With DFT (PBEsol), we obtain for Sn$_{3}$Ge$_{3}$P$_{2}$N$_{6}$ [P$\bar{6}$, no. 174] an average DOS within approximately ±0.4 eV of the Fermi level of 0.173 states/eV per atom and a highest Γ-point phonon frequency of the simulation cell of 763.6 cm^-1.
With DFT (LDA), we obtain for In-site Sn in InGaAsBi [Pmm2, no. 25] (25% Sn) an average DOS within approximately ±0.4 eV of the Fermi level of 0.188 states/eV per atom.
Calculations on Zr2CN [P4/mmm] with DFT (r2SCAN) yield an average DOS within approximately ±0.4 eV of the Fermi level of 0.235 states/eV per atom, an arithmetic mean of the Voigt and Reuss shear moduli of 185.4 GPa, a VRH Young's modulus of 445.5 GPa and a ΔE$_{mix}$ vs. Fm$\bar{3}$m ZrN and Fm$\bar{3}$m ZrC of -55.22 meV atom⁻¹.
Calculations on NbSiC2 [P3m1] with DFT (r2SCAN) yield an average DOS within approximately ±0.4 eV of the Fermi level of 0.310 states/eV per atom.
Calculations on HfZrAu3In3 [Fmm2] with DFT (r2SCAN) yield an average DOS within approximately ±0.4 eV of the Fermi level of 0.562 states/eV per atom and a ΔE$_{mix}$ vs. P$\bar{4}$m2 Zr$_{2}$Au$_{3}$In$_{3}$ and P$\bar{4}$m2 Hf$_{2}$Au$_{3}$In$_{3}$ of -0.245 meV atom⁻¹.
With DFT (PBE), we obtain for Ni-site Pt (next to 4 Co, 6 Cu and 2 Ni) in Cu$_{2}$NiCo [Cm, no. 8] (16.7% Pt) an average DOS within approximately ±0.4 eV of the Fermi level of 0.996 states/eV per atom, a spin polarization near the Fermi level of -61.40 %, a net spin magnetisation per cell of 12.37 μ_B and a largest on-site spin moment of 1.746 μ_B.
With vdW-DF-cx, we obtain for the neutral Ru vacancy in NiRu [R$\bar{3}$m, no. 166] (32-atom cell) an average DOS within approximately ±0.4 eV of the Fermi level of 1.516 states/eV per atom.
With DFT (PBEsol), we obtain for Sn-site Sb in SnGe$_{7}$ [Pmm2, no. 25] (1 in 4) (remark: doubtful) an average DOS within approximately ±0.4 eV of the Fermi level of 0.133 states/eV per atom.